{"formula": "Ag2CuPSe4", "sg": "I-4", "xc": "HSE", "electronic part of the relative permittivity (εel)": 8.04, "optical refractive index": 2.83, "n_max − n_min": 0.004, "reflectance in the transparent region below the gap": 0.229, "electronic contribution to the polarizability [Å³ per formula unit]": 31.2}
{"formula": "orthorhombic Sr2InSbSe5", "sg": "Cmc21, #36", "xc": "r2SCAN and r2SCAN+rVV10", "remark": "has imaginary modes", "electronic part of the relative permittivity (εel)": 8.11, "optical refractive index": 2.85, "n_max − n_min": 0.382, "reflectance in the transparent region below the gap": 0.231, "electronic contribution to the polarizability [Å³ per formula unit]": 41.8, "largest ωLO among the polar modes [cm^-1]": 248}
{"formula": "BaRuSbO6", "sg": "P312", "xc": "HSE", "electronic part of the relative permittivity (εel)": 4.15, "optical refractive index": 2.04, "n_max − n_min": 0.357, "reflectance in the transparent region below the gap": 0.117, "electronic contribution to the polarizability [Å³ per formula unit]": 17.0}
{"formula": "tetragonal CaLa2Cu2O7", "sg": "I4/mmm, #139", "xc": "HSE", "electronic part of the relative permittivity (εel)": 8.04, "optical refractive index": 2.83, "n_max − n_min": 0.110, "reflectance in the transparent region below the gap": 0.229, "electronic contribution to the polarizability [Å³ per formula unit]": 24.6}
{"formula": "rhombohedral PbNiF6", "sg": "R-3, #148", "xc": "r2SCAN+U and HSE06", "electronic part of the relative permittivity (εel)": 2.60, "phonon contribution to the static permittivity": 3.26, "optical refractive index": 1.61, "n_max − n_min": 0.026, "reflectance in the transparent region below the gap": 0.055, "electronic contribution to the polarizability [Å³ per formula unit]": 8.91}
{"formula": "MgNiO3", "sg": "R-3", "xc": "r2SCAN+U", "electronic part of the relative permittivity (εel)": 6.97, "phonon contribution to the static permittivity": 4.06, "optical refractive index": 2.64, "n_max − n_min": 0.399, "reflectance in the transparent region below the gap": 0.203, "electronic contribution to the polarizability [Å³ per formula unit]": 7.38}
{"formula": "orthorhombic La2CoO4", "sg": "Cmce, #64", "xc": "r2SCAN+U and HSE06", "electronic part of the relative permittivity (εel)": 4.57, "phonon contribution to the static permittivity": 32.4, "optical refractive index": 2.14, "n_max − n_min": 0.081, "reflectance in the transparent region below the gap": 0.131, "electronic contribution to the polarizability [Å³ per formula unit]": 12.6}
{"formula": "monoclinic CuV5O12", "sg": "C2, #5", "xc": "PBEsol+U", "electronic part of the relative permittivity (εel)": 8.17, "phonon contribution to the static permittivity": 6.41, "optical refractive index": 2.86, "n_max − n_min": 0.478, "reflectance in the transparent region below the gap": 0.232, "electronic contribution to the polarizability [Å³ per formula unit]": 40.0}
{"formula": "rhombohedral Sr4PdO6", "sg": "R-3c, #167", "xc": "HSE", "electronic part of the relative permittivity (εel)": 4.28, "optical refractive index": 2.07, "n_max − n_min": 0.052, "reflectance in the transparent region below the gap": 0.121, "electronic contribution to the polarizability [Å³ per formula unit]": 20.3}
{"formula": "orthorhombic Eu3GaO6", "sg": "Cmc21, #36", "xc": "r2SCAN and HSE06", "electronic part of the relative permittivity (εel)": 3.92, "phonon contribution to the static permittivity": 9.74, "optical refractive index": 1.98, "n_max − n_min": 0.033, "reflectance in the transparent region below the gap": 0.108, "electronic contribution to the polarizability [Å³ per formula unit]": 16.6}
{"formula": "rhombohedral aluminium monoxycarbide (Al2CO)", "sg": "R-3m, #166", "xc": "r²SCAN", "electronic part of the relative permittivity (εel)": 5.38, "phonon contribution to the static permittivity": 9.10, "optical refractive index": 2.32, "n_max − n_min": 0.131, "reflectance in the transparent region below the gap": 0.158, "electronic contribution to the polarizability [Å³ per formula unit]": 5.61, "measured": "Al2CO (hexagonal, P63mc): refractive index = 2.16 (at 589 nm, along c)"}
{"formula": "hexagonal Gd3MgAlS7", "sg": "P63, #173", "xc": "r2SCAN and HSE06", "electronic part of the relative permittivity (εel)": 5.95, "phonon contribution to the static permittivity": 9.30, "optical refractive index": 2.44, "n_max − n_min": 0.009, "reflectance in the transparent region below the gap": 0.175, "electronic contribution to the polarizability [Å³ per formula unit]": 38.0}